N₂H₄* decomposition to NH₂NH* + H* over Ru(0001) in the presence of coadsorbed ethylcyclopentadienyl (EtCp) at 1.9 nm⁻², 1.59 nm² cell
functional: harmonic transition-state theory on RPBE//rev-vdW-DF2
common logarithm of the rate constant of the back reaction in s⁻¹ per site, at 300 °C and unit coverages: -2.9

clean (110) surface of NiAl, Si atom (bonded to F and 3 C) of intact adsorbed SiMe3F, coverage 1.08 per nm²
functional: r2SCAN on r2SCAN+rVV10 geometries
remark: the hole is probably overscreened in this small cell
Bader charge of Si with the core hole (hole charge included): 2.12 e
core-hole-induced increase in the adsorbate's Bader electron count (overestimates CT): 0.45

3-atom Cu cluster on H-passivated Si(110) with one H per surface Si atom, lowest form found, unreacted with the surface
functional: rev-vdW-DF2
remark: the same calculation in r2SCAN+rVV10 missed its lab check; rests on an intact structure that is metastable against reacting with the surface
binding energy per atom relative to isolated adatoms (positive = bound): 0.55 eV
energy to remove one atom from the cluster as an isolated adatom: 0.79 eV
formation energy per metal atom (reference: bulk metal): 1.71 eV
average energy per atom needed to remove all atoms of the cluster from the surface to vacuum as free atoms: 1.89 eV

magnesium- and hafnium-codoped wurtzite GaN, with 8.33% and 8.33% of cation sites occupied, respectively, stress-free, one quasi-random Ga40Mg4Hf4N48 cell, uniform polarization reversal through the layered hexagonal structure
functional: r2SCAN
remark: not checked against measurements
ferroelectric switching energy barrier: 348.3 meV per formula unit
total energy change on polarization reversal with the dopant configuration frozen: 3.3 meV per formula unit
Ps along c (ΔP/2): 126.2 μC/cm2

three-Ga-backed N dangling-bond trap near SiO₂ on polar-face GaN, 1.1 Å into the GaN from interface 2, the N face, (000-1), of GaN against SiO2
functional: HSE06
remark: one site in one model; this method failed its lab check on Si and SiC
Fermi level position above the GaN VBM where the stable charge state changes between 0 and -1: 1.82 eV

(101) face of alpha-cristobalite SiO₂ carrying 4.9 hydroxyls per square nanometre as single silanols, C atom (in C8H21HfN2; bonded to 2 H, N and C; C-N 1.45 Å, C-C 1.53 Å) of the adsorbed product of the step O-Hf(NEt2)3* → O-HfH(NEt2)2* + EtN=CHMe (earlier: Hf(NEt2)4 binds at O-H and loses NEt2 as HNEt2), coverage 0.61 per nm²
functional: HSE06 ΔSCF on r2SCAN+rVV10 geometries
remark: not checked against measurements; the product may have lower forms
core-level C 1s binding-energy shift (relative to C bonded to 2 H, N and C in gaseous Hf(NEt2)4): 0.59 eV

uncoated, contaminant-free fcc Cu(310) with an atomically flat surface, primitive surface cell
functional: r2SCAN
outermost interlayer spacing change (+ expansion, − contraction): -10.6 %

the gas-phase dissociative electron attachment e⁻ + C2F3I → CFI + CF2⁻, parent molecule: trifluoroiodoethylene
functional: PBE0-D3(BJ)//ωB97X-D3(BJ)
remark: not checked against measurements
thermochemical threshold at 0 K: 3.69 eV

reaction C2H4* → 2 CH2* on Si-terminated MnP-type RhSi(011) (axes b < a < c)
functional: rev-vdW-DF2
remark: this method missed its lab check
activation energy from the adsorbed reactant: 1.67 eV
transition-state level on the energy profile, with the gas-phase reactant as zero: 0.63 eV

Sn₇Ir₅ (#107), r2SCAN structure
functional: PBEsol
average Fermi velocity: 3.58 ×10⁵ m/s

oxygen replacing one aluminum atom in the outermost layer of the (110) surface of IrAl terminated by aluminum and iridium, O relaxes off the site
functional: RPBE on rescaled rev-vdW-DF2 geometries
remark: the same calculation in rev-vdW-DF2 missed its lab check on pure metals
E_sub (O from H₂O(g) − H₂(g), Al to Al(s)): 3.56 eV

decomposition of adsorbed cyclo[CH(SiI)CHCHCHCH] to surface-bound cyclopentadienyl and SiI on the silicon-terminated (101̄1) face of hexagonal MoSi₂
functional: rev-vdW-DF2
remark: not checked against measurements
energy of reaction with all species adsorbed separately: 0.46 eV

the reaction HF* → F* + H* on Mo(110) precovered with 11.6 C per nm², 1.12 nm² cell
functional: rev-vdW-DF2
remark: this method missed its lab check on clean surfaces' barriers; the layer has a lower arrangement that the search missed; the surface itself rearranges; counts from the reactant's rearranged layer; the search may have missed a lower arrangement of the layer; may include a further rebuilding of the surface; any barrier to entering the layer is left out
transition-state level on the energy profile, with the gas-phase reactant as zero: -0.11 eV

α-AlF₃(011̄2) at its fivefold-coordinated site, ligand transfer F* + GeCl4 → Cl* + GeFCl3, which hands Cl to a top Al atom (originally bonded to 5 F), 1.92 nm² cell
functional: r2SCAN+rVV10
remark: this method missed its lab check on barriers; a lower path may exist; the ligand ends on another atom
maximum energy climb along the path through desorption, from any state to a later one: 1.16 eV

NH₂/NH-terminated amorphous Si₃N₄ (4.3 NH₂/nm², 4.3 NH/nm²), inhibitor layer of ethanol (bound by EtOH → C2H5O* + H*, opening a bond of the surface), 1.16 nm² cell, 0.9 molecules per nm²
functional: r2SCAN+rVV10
remark: one patch of a glass that a learned potential made; sensitive to the site; the slab has a lower form; this layer may not form
fraction of surface area covered by the molecules' vdW spheres: 0.20
widest opening diameter: 8.1 Å
average adsorbate height above the surface (to the top atom of each molecule): 3.1 Å

the gas-phase dissociative ionization e⁻ + ZrF(NH2) → Zr(NH2) + F⁺ + 2 e⁻
functional: ωB97M-V//ωB97X-D3(BJ)
remark: not checked against measurements; a ground state's spin is unsure
thermochemical threshold at 0 K: 24.02 eV